Computed values

We ran r2SCAN+rVV10 on Al atom adsorbed on the surface of a freestanding 1T-ZrS2 monolayer (remark: such values missed their lab check) and found that its E(+2/+1) - E_VBM is 0.87 eV, its E_CBM - E(+2/+1) is 0.67 eV and its charge-state transition energy E(+2/+1) on the absolute vacuum scale is -5.93 eV.
When Cr_{Si} in zinc-blende carborundum is calculated with r2SCAN with HSE06 band edges (remark: less sure for a partly filled d or f shell; a charge may not be stable; this method missed its lab check), the E(+2/+1) - E_VBM is 0.15 eV and the E_CBM - E(+2/+1) is 2.08 eV.
We ran r2SCAN with HSE06 band edges + a hydrogenic model with r2SCAN's band mass on Na_{i} in zinc-blende gallium monoarsenide in F-43m (remark: a lower state may be missing; spin-orbit coupling matters here, and is left out) and found that its E(+1/0) - E_VBM is 1.35 eV and its E_CBM - E(+1/0) is 0.01 eV.
We ran HSEsol on Pb_{Hf} in monoclinic hafnium(IV) oxide in P21/c (in its lowest form at each charge) (remark: not checked against measurements) and found that its E(0/-2) - E_VBM is 3.33 eV, its pressure coefficient of ε(0/-2) − EV is 44 meV/GPa and its pressure dependence of the (0/-2) level depth below EC, d(EC − ET)/dP is -33 meV/GPa.
When Ca_{Mo} in 2H-moly disulfide is calculated with r2SCAN+rVV10 with HSE06 band edges, the E(0/-1) - E_VBM is 0.28 eV, the E_CBM - E(0/-1) is 1.20 eV, the E(-1/-2) - E_VBM is 0.78 eV and the E_CBM - E(-1/-2) is 0.70 eV.
When W_{Hf} in HfZrO4 (hafnium zirconate) in Pc (net spin 3 μB at charge -1 and 2 μB at charge -2) is calculated with DD-r2SCAN (remark: one charge is never the lowest (negative U)), the E(-1/-2) - E_VBM is 5.52 eV and the E_CBM - E(-1/-2) is 0.81 eV.
When the C adatom defect in free-standing monolayer WS2 (2H phase) is calculated with r2SCAN+rVV10 (remark: the same atoms are lower as another defect; such values missed their lab check), the E(+2/+1) - E_VBM is -0.66 eV, the E_CBM - E(+2/+1) is 2.63 eV, the charge-state transition energy E(+2/+1) on the absolute vacuum scale is -6.61 eV, the E(+1/0) - E_VBM is 0.80 eV, the E_CBM - E(+1/0) is 1.17 eV and the charge-state transition energy E(+1/0) on the absolute vacuum scale is -5.15 eV.
We ran dielectric-dependent range-separated hybrid r2SCAN on Si on B's site beside a vacancy of N in free-standing monolayer h-BN (remark: a charge is only barely stable; such values missed their lab check) and found that its E(+2/+1) - E_VBM is 0.05 eV and its charge-state transition energy E(+2/+1) on the absolute vacuum scale is -7.80 eV.
We ran hybrid DFT (HSE06) on Cl on O's site next to interstitial H in monoclinic ZrO2 in P21/c (in its lowest form at each charge) (remark: not checked against measurements) and found that its E(0/-1) - E_VBM is 4.96 eV, its pressure coefficient of ε(0/-1) − EV is 11 meV/GPa and its pressure dependence of the (0/-1) level depth below EC, d(EC − ET)/dP is -15 meV/GPa.
Experiment gives Si (Fd-3m) a defect level above the valence band of 0.34 eV (for Mn, donor 0/+, substitutional) and a defect level below the conduction band of 0.43 eV (for Mn, donor). When Mn_{Si} in elemental silicon-I (net spin 2 μB at charge +1 and 3 μB at charge 0) is calculated with HISS (remark: may be a broken-symmetry spin state; this method missed its lab check), the E(+1/0) - E_VBM is 0.41 eV and the E_CBM - E(+1/0) is 1.01 eV.
We ran hybrid DFT (HSE06) on O_{i}-H_{i} in beta-trisilicon tetranitride in P63/m (net spin 1 μB at charge 0 and 0 μB at charge -1, in a metastable form at charge 0) (remark: one charge is never the lowest (negative U)) and found that its E(0/-1) - E_VBM is 1.10 eV and its E_CBM - E(0/-1) is 4.67 eV.
When Zn_{In} in InGaZnO4 (indium gallium zinc oxide) in P2/m (with its cations ordered, in its lowest form at each charge) is calculated with DFT (r2SCAN) (remark: its two charges lie on unlike sites or axes; not checked against measurements), the E(0/-1) - E_VBM is 0.19 eV, the pressure coefficient of ε(0/-1) − EV is 1 meV/GPa and the pressure dependence of the (0/-1) level depth below EC, d(EC − ET)/dP is 18 meV/GPa.